Simulation summary

r²SCAN ΔSCF gives the nearest metal to an H on metal at an O vacancy holding one H (charge -1; with two electrons trapped on metals) in amorphous Ga-Zn oxide (Ga:Zn = 1:1) (remark: not checked against measurements; a learned potential made the glass; some sites may ionize in a larger cell; some sites aren't minima in HSE06; some sites include a lasting rearrangement of the glass) a scatter (1σ) of the core-level Zn 2p binding-energy shift (over 11 sites where that is Zn) of 0.31 eV.

r²SCAN ΔSCF gives the metal atom (of those within 4 Å) whose 1s level changes most at interstitial H (charge +1) in amorphous InGaZnO4 of low density (5.53 g/cm³) (remark: not checked against measurements; a learned potential made the glass; some sites aren't minima in HSE06; some sites include a lasting rearrangement of the glass) a scatter (1σ) of the core-level Zn 2p binding-energy shift (over 13 sites where that is Zn) of 0.24 eV.